Simulation summary

According to r²SCAN+DMFT at 1000 K with no U on the anions, paramagnetic, at long wavelengths, La2TiVO6 [P21/c] (double counting: following, kelvin: 1000, wavelength: 633) has a long-wave refractive index by DMFT of 2.29.